Simulation summary

Within Boltzmann equation in PET-OMat, on a structure that the potential relaxed and DFT didn't, Ba$_2$CeZrO$_6$ (C2/m) (temperature: 300) is found to have a mean phonon thermal conductivity κ$_{ph}$ at 300 K from the Peierls-Boltzmann equation with a learned interatomic potential of 1.85 W m⁻¹ K⁻¹, a MLIP-BTE lattice thermal conductivity κ$_L$ in the best-conducting direction at 300 K of 2.02 W m⁻¹ K⁻¹, a lowest principal lattice thermal conductivity (LTC) at 300 K from a phonon BTE calculation with a machine learning potential (MLP) of 1.72 W m⁻¹ K⁻¹, a κ$_L$ anisotropy (max/min) at 300 K from the phonon BTE with an ML potential of 1.17, an isotopically pure mean κ$_L$ at 300 K (MLIP, BTE) of 1.85 W m⁻¹ K⁻¹ and a mean ratio of phonon linewidth to phonon frequency at 300 K from the Boltzmann equation with MLIP force constants of 6.5 %. double perovskite barium samarium tantalate (I4/m) was studied in r²SCAN, where its volume equals 15.6 Å^3/atom. Within r2SCAN, for the best-conducting or the mean polarisation, BaTl2Pb2 (I4/mmm) is found to have an E$_{pl}$ of the lowest plasmon mode (best-conducting or average polarization) of 9.92 eV. uranyl metavanadate (Pban) was studied in r2SCAN+rVV10, where its calculated smallest direct gap equals 1.42 eV. caesium silver indium chloride double perovskite was studied in HSE06, where its calculated smallest direct gap equals 2.37 eV. Within r2SCAN, with a core hole, Ni$_3$GeTe$_2$ (P6$_3$/mmc) (element: Ni) is found to have an average Ni 2p3/2 binding energy (core-hole method) of 852.59 eV and a site-to-site spread in Ni 2p3/2 binding energy (max − min) of 0.64 eV. Within r2SCAN, from the optical spectrum, Li$_2$HgGa (F-43m) is found to have an intraband plasma frequency of 7.07 eV. Within HSE06, POBr$_9$ (P2$_1$/m) is found to have a calculated smallest direct gap of 2.80 eV. Within r²SCAN, lithium pertechnetate (Fd-3m) is found to have a density of 3.49 g/cm³ and a cohesive energy of 4.94 eV per atom. Within isotropic Eliashberg theory in PBEsol, LaAl (Cmcm) is found to have a T$_c$ (isotropic Migdal–Eliashberg) of 0.0 K. Within an independent-particle absorption spectrum (r2SCAN+rVV10, shifted to HSE06's gap), caesium dibromochloride (P2/m) (gap: HSE06, wavelength: 589, thickness: 500) is found to have a calculated optical absorption edge minus bandgap of 0.22 eV, an optical constant n at 589 nm of 2.23 and a birefringence at 589 nm of 0.968. MoPo$_2$Se$_2$ (P-6m2) was studied in r2SCAN+rVV10, where its E$_f$ equals -0.31 eV per atom. TlIF$_6$ (R-3) was studied in r2SCAN+rVV10, where its density equals 4.99 g/cm³ and its cohesive energy equals 2.85 eV per atom. Within r2SCAN+rVV10, Li3AgBr4 (Pm-3m) is found to have an E$_f$ of -1.39 eV per atom. arsenopyrite (iron arsenide sulfide) was studied in r²SCAN, where its Debye-averaged speed of sound equals 4.96 km s⁻¹, its maximum speed of sound in any direction equals 7.72 km s⁻¹, its slowest speed of sound in any crystal direction equals 3.96 km s⁻¹, its longitudinal acoustic impedance of the polycrystalline aggregate equals 45.4 MRayl and its Cahill–Watson–Pohl κ$_L$,min at T = 300 K equals 1.24 W m⁻¹ K⁻¹. LiCaAuSn (F-43m) was studied in r²SCAN, where its density equals 7.38 g/cm³, its energy above the convex hull of competing phases equals 25 meV per atom, its cohesive energy equals 3.25 eV per atom and its N(E$_F$) equals 0.10 per eV per atom. scheelite-type samarium orthovanadate was studied in PBEsol, where its optical dielectric constant equals 5.02, its lowest optical phonon frequency ω$_{opt}$(Γ) equals 114 1/cm, its max. Gamma-point phonon frequency (incl. LO/TO splitting) equals 903 1/cm and its width of the negative-permittivity region between 770 and 1250 cm⁻¹ equals 98 1/cm. Within HSE06, GaSnO(BO$_3$) (Pmc2$_1$) is found to have a calculated E$_{gap}$ of 3.75 eV. Within r2SCAN+rVV10, Hg2SnSe4 (I-4) is found to have an electron DOS mass of 0.08 m₀, a m*$_e$ along the lightest axis of 0.08 m₀, a maximum directional electron effective mass of 0.10 m₀, an energy separation to the next conduction band at the CBM of 1.93 eV, a hole density-of-states effective mass of 1.35 m₀ and a minimum eigenvalue of the hole effective-mass tensor of 0.59 m₀. Cl5K2RbTl2 (Immm) was studied in HSE06, where its calculated smallest direct gap equals 4.30 eV. Within r2SCAN+rVV10, Rb$_2$Hg$_3$Se$_4$ (Cm) is found to have a density of 6.74 g/cm³, an energy above the convex hull of competing phases of 28 meV per atom and a cohesive energy of 2.32 eV per atom. Within r2SCAN+D4, Te$_2$SeO$_7$ (P-1) is found to have a magnetization M of 0.00 μ_B/atom. Bi2Ti2PoS4 (P-6m2) was studied in r2SCAN+D4, from the optical spectrum, where its intraband plasma frequency equals 5.82 eV. Within r2SCAN+rVV10, LiGeSbTe$_3$ (Cm) is found to have a density of 5.81 g/cm³, an energy above the convex hull of competing phases of 30 meV per atom and a cohesive energy of 3.01 eV per atom.